Simulation summary

HSE06 gives tetragonal Fe<sub>3</sub>Ni<sub>2</sub> [P4/mmm] (uniaxial [100] strain of +1.6%) (remark: doubtful: the cells may be in different spin or electronic states, so their differences needn't come from the stated change) an electronic density of states near the Fermi level (within about 0.2 eV) of 0.422 states/eV per atom, a spin polarization P close to the Fermi level of -56.76 % and a largest local spin magnetic moment μ<sub>spin</sub> of 3.260 Bohr magnetons. As measured, unstrained Fe0.6Ni0.4 (alloy, Fm-3m) has an ordered moment of 2.44 μB (polycrystal, for Fe, 298 K, disordered, neutron scattering).
PBEsol gives orthorhombic ZrTi<sub>2</sub>N [Cmmm] an electronic density of states near the Fermi level (within about 0.2 eV) of 0.441 states/eV per atom, an average v<sub>F</sub> of 3.654 10⁵ m/s, a shear modulus (VRH average) of 91.32 GPa, a VRH Young's modulus of 227.4 GPa, a ν<sub>H</sub> of 0.245 and an aggregate compressional wave velocity V<sub>P</sub> of 6.906 km/s.
r2SCAN gives orthorhombic Fe<sub>5</sub>SbAs<sub>3</sub> [Imm2] (+2.25% [001]/[100] shear strain) an electronic density of states near the Fermi level (within about 0.2 eV) of 0.624 states/eV per atom, a spin polarization P close to the Fermi level of -42.47 %, a largest local spin magnetic moment μ<sub>spin</sub> of 2.878 Bohr magnetons, an E<sub>strain</sub> of 0.973 meV/atom and a shear stress component of 0.849 GPa.
LDA gives orthorhombic Pb<sub>3</sub>Si<sub>2</sub>C<sub>3</sub> [Fmm2] an electronic density of states near the Fermi level (within about 0.2 eV) of 0.536 states/eV per atom.
HSEsol predicts that tetragonal BaIn<sub>4</sub>GeSi<sub>2</sub> [P4/mmm] has an electronic density of states near the Fermi level (within about 0.2 eV) of 0.326 states/eV per atom.
PBEsol gives monoclinic RuPd<sub>3</sub>Ge<sub>4</sub> [Pm] (+1% equibiaxial strain in (001)) an electronic density of states near the Fermi level (within about 0.2 eV) of 0.367 states/eV per atom, an E<sub>strain</sub> of 2.009 meV/atom and an average in-plane stress (σ<sub>xx</sub> + σ<sub>yy</sub>)/2 (tensile > 0) of 2.097 GPa.
r2SCAN+SOC gives tetragonal Sc<sub>5</sub>Sb<sub>4</sub>Se [I4/m] an electronic density of states near the Fermi level (within about 0.2 eV) of 0.265 states/eV per atom.
r2SCAN+rVV10 predicts that SnSTe [P2/m] has an electronic density of states near the Fermi level (within about 0.2 eV) of 0.163 states/eV per atom.
r2SCAN+rVV10 predicts that γ-MoC [P-6m2] (+5.4% shear strain between [0001] and [11-20]) has an electronic density of states near the Fermi level (within about 0.2 eV) of 0.205 states/eV per atom, an average v<sub>F</sub> of 5.730 10⁵ m/s, an E<sub>strain</sub> of 25.18 meV/atom and a shear stress component of 14.38 GPa.
LDA (VWN) predicts that tetragonal CaNiO<sub>2</sub> [P4/mmm] has an electronic density of states near the Fermi level (within about 0.2 eV) of 0.690 states/eV per atom and a spin polarization P close to the Fermi level of -47.64 %.
HSE06 predicts that Pd2CuSn4 [R-3m] (+3% biaxial strain in the (11-20) plane, other dimensions held) has an electronic density of states near the Fermi level (within about 0.2 eV) of 0.307 states/eV per atom, an E<sub>strain</sub> of 20.91 meV/atom and an average in-plane stress (σ<sub>xx</sub> + σ<sub>yy</sub>)/2 (tensile > 0) of 4.956 GPa.
sX-LDA gives cubic Cd<sub>3</sub>SbBr<sub>3</sub> [Pm-3m] an electronic density of states near the Fermi level (within about 0.2 eV) of 0.100 states/eV per atom.